Simulation summary

r²SCAN run on YPtSn [P-62m, No. 189] finished: average imaginary part of the interband relative permittivity (800–2500 nm) = 17
r²SCAN+rVV10 run on SnSiP [Cmcm] finished: average imaginary part of the interband relative permittivity (800–2500 nm) = 8.8